optB88-vdW//rev-vdW-DF2 predicts that the reaction H2* + F* → HF* + H* on Mo(110) precovered with 8.0 O per nm² (1.12 nm² cell) (remark: the same calculation in rev-vdW-DF2 missed its lab check on clean surfaces' barriers; it binds differently on the clean surface; the clean surface's value is doubtful) has a change in apparent activation energy relative to the clean surface, both measured from the gas phase of 0.63 eV.
optB88-vdW//rev-vdW-DF2 gives the reaction Ru(EtCp)(dmpd)* → Ru(EtCp)* + dmpd* on Ru(0001) precovered with 0.6 (EtCp) per nm² (1.59 nm² cell, dmpd: 2,4-dimethylpentadienyl) (remark: the same calculation in rev-vdW-DF2 missed its lab check on clean surfaces' barriers; only an estimate, as no saddle converged; the clean surface's value is doubtful) a change in apparent activation energy relative to the clean surface, both measured from the gas phase of 0.21 eV.
optB88-vdW//rev-vdW-DF2 predicts that the reaction Rh(acac)(cod)* → Rh(CH3C(O)CHC(CH2)O)(cod)* + H* on Rh(111) precovered with 2.5 CH3 per nm² (1.57 nm² cell, acac: acetylacetonate, cod: 1,5-cyclooctadiene) (remark: the same calculation in rev-vdW-DF2 missed its lab check on clean surfaces' barriers; the search may have missed a lower arrangement of the layer) has a change in apparent activation energy relative to the clean surface, both measured from the gas phase of -0.33 eV.
rev-vdW-DF2 gives the reaction Al(CH3)2Cl* → Al(CH3)2* + Cl* on Al-terminated θ-CuAl2(001) precovered with 10.9 N per nm² (1.46 nm² cell) (remark: this method missed its lab check on clean surfaces' barriers; the surface itself rearranges; may include a further rebuilding of the surface; it binds differently on the clean surface) a change in apparent activation energy relative to the clean surface, both measured from the gas phase of -0.39 eV.